DFT (r2SCAN) gives Sc2Au2Sn (P4/mbm) a volume of 20.4 Å3/atom.

DFT (LDA) gives MgSnCSe (R3m) (-0.8% uniaxial strain along [11-20]) a volume of 21.4 Å3/atom.